Computed values

At the r²SCAN (on a learned potential's structures, which DFT didn't relax again where its forces were small, with any size correction from that potential's own relaxations) level, Li5ScO4 (P2/m) shows a copper interstitial migration energy along the most favorable pathway of 0.547 eV.

At the r²SCAN (on a learned potential's structures, which DFT didn't relax again where its forces were small, with any size correction from that potential's own relaxations) level, barium neodymium niobate (C2/m) (remark: here with no correction for the supercell's size) shows a copper interstitial migration energy along the most favorable pathway of 1.169 eV.

According to r²SCAN (on a learned potential's structures, which DFT didn't relax again where its forces were small, with any size correction from that potential's own relaxations), pyrochlore gadolinium stannate (ion: Cu, by: interstitial, directions: 1) has a copper interstitial migration energy along the most favorable pathway of 1.507 eV.

According to r²SCAN (on a learned potential's structures, which DFT didn't relax again where its forces were small, with any size correction from that potential's own relaxations), NaYMg30O32 (P4/mmm) (remark: here with no correction for the supercell's size) has a copper interstitial migration energy along the most favorable pathway of 0.618 eV.

At the r²SCAN (on a learned potential's structures, which DFT didn't relax again where its forces were small, with any size correction from that potential's own relaxations) level, Sm2MnRhO6 (P-1) (ion: Cu, by: interstitial, directions: 1) (remark: here with no correction for the supercell's size) shows a copper interstitial migration energy along the most favorable pathway of 1.201 eV.

According to r²SCAN (on a learned potential's structures, which DFT didn't relax again where its forces were small, with any size correction from that potential's own relaxations), Gd4N2S3 (C2/m) has a copper interstitial migration energy along the most favorable pathway of 1.092 eV.

At the r²SCAN+U (on a learned potential's structures, which DFT didn't relax again where its forces were small, with any size correction from that potential's own relaxations) level, CaMg30TiO32 (P4/mmm) (remark: here with no correction for the supercell's size) shows a copper interstitial migration energy along the most favorable pathway of 0.678 eV.

According to r²SCAN (on a learned potential's structures, which DFT didn't relax again where its forces were small, with any size correction from that potential's own relaxations), Ti3GeO8 (C222) has a copper interstitial migration energy along the most favorable pathway of 0.851 eV.